With DFT (r2SCAN), we obtain for Hf6Os7Al16 (Fm-3m, cubic) an average QTAIM charge of Hf of 1.40 e, an average QTAIM charge of Os of -5.21 e and an average QTAIM charge of Al of 1.76 e.
With r²SCAN+rVV10, we obtain for Mn(O2)F4 (P-1, triclinic) an average QTAIM charge of Mn of 2.17 e, an average QTAIM charge of O of 0.12 e and an average QTAIM charge of F of -0.60 e.
With DFT (r2SCAN), we obtain for MoRuP2 (P6_3/mmc, hexagonal) an average QTAIM charge of Mo of 0.86 e, an average QTAIM charge of Ru of 0.17 e and an average QTAIM charge of P of -0.52 e.
Calculations on Rh5SnGe (P4/mmm, tetragonal) with DFT (r2SCAN) yield an average QTAIM charge of Rh of -0.27 e, an average QTAIM charge of Sn of 0.91 e and an average QTAIM charge of Ge of 0.43 e.